HSE06 gives GeZn3O4 [P4/mmm, #123] a calculated energy band gap of 0.00 eV. SevenNet-0 (machine-learned potential) predicts that GeSc2Te4 [Cmme, #67] has a formation energy of -0.85 eV/atom. MACE-MPA-0+D3(BJ) (machine-learned potential) predicts that Al2PAs [P3m1] (-0.75% biaxial strain in the (0001) plane) has an average volume per atom of 21.2 A^3/atom. MACE-MPA-0 (machine-learned potential) gives ZrNbC2 [R-3m] an average volume per atom of 12.2 A^3/atom.